Simulation summary

Q: What does r2SCAN give for the (001) surface of BaMg4Ge3 in P4/mmm (ending in half a plane of Ba over Ge)?
A: The directionally averaged tensile surface stress is 1.1 N/m.

Q: What does r2SCAN give for a (110) slab of strontium peroxide in C2/c (O-terminated, with Sr beneath)?
A: The directionally averaged tensile surface stress is 0.0 N/m.

Task: estimate the r2SCAN result for the (100) surface of Ag5(PO4)Se in P4/nmm (ending in 2 Ag over O).
Answer: directionally averaged tensile surface stress 0.5 N/m

Q: What does r2SCAN give for a (131) slab of PrNiGe$_{2}$ in Cmcm (Ni-terminated, with Ge beneath)?
A: The directionally averaged tensile surface stress is 1.0 N/m.

Q: What does r2SCAN give for the (111) surface of Cr3Si in Pm-3n (ending in half a plane of Cr over Si)?
A: The directionally averaged tensile surface stress is -1.2 N/m.

Task: estimate the r2SCAN result for a (110) slab of G-phase MnAl$_{12}$ (Al-terminated, with 2 Al beneath).
Answer: directionally averaged tensile surface stress 1.1 N/m

Q: What does r2SCAN give for a (100) slab of β-zinc diphosphide in P2$_{1}$/c (Zn-terminated, with P beneath)?
A: The directionally averaged tensile surface stress is -0.1 N/m.

Q: What does r2SCAN+rVV10 give for a (101) slab of chalcopyrite-ordered InGaAs$_{2}$ (terminated by half a plane of As, with Ga beneath)?
A: The directionally averaged tensile surface stress is 1.1 N/m.